DFT results

Crystal & Symmetry & Functional & Optical reflectivity R at 450 nm [%] & Optical reflectivity R at 550 nm [%] & Optical reflectivity R at 633 nm [%] & Optical reflectivity R at 650 nm [%] \\
\hline
orthorhombic La$_5$PdAg$_2$ & #55 & r2SCAN & 47 & 60 & 64 & 64 \\